Computed values

PBEsol gives the neutral V_{Zn} defect (next to 7 Ca, 1 Sr and 6 Zn) in SrCa5Zn6 (C2/m) (36-site supercell) a DOS near E_F (about ±0.4 eV) of 0.689 states/eV per atom.
PBEsol gives the Be_{Cu} defect (site 1 of 2) in famatinite-type Cu3AsSe4 (site fraction 1/12) a DOS near E_F (about ±0.4 eV) of 0.404 states/eV per atom.
r²SCAN predicts that the neutral Ir_{Rh} defect in Pu2Ir3Rh3B4 (P6/mmm) (24-site supercell) has a DOS near E_F (about ±0.4 eV) of 0.581 states/eV per atom, a spin polarisation near the Fermi level of 60.09 %, a total spin magnetic moment of the cell of 21.1 μ_B and a largest local magnetic moment (spin contribution) of 5.350 μ_B.
r²SCAN gives the Ag_{Fe} defect in L21 Co2FeAl (site fraction 1/8) a DOS near E_F (about ±0.4 eV) of 0.395 states/eV per atom, a spin polarisation near the Fermi level of -11.55 %, a total spin magnetic moment of the cell of 38.96 μ_B and a largest local magnetic moment (spin contribution) of 2.983 μ_B.